Sc2WN4 in Fddd; evGW@r2SCAN; calculated E_gap 1.90 eV
ordered Cs0.5K0.5AgO2 in C2, -3% biaxial strain in (001), no Poisson relaxation; optB88-vdW; calculated E_gap 1.45 eV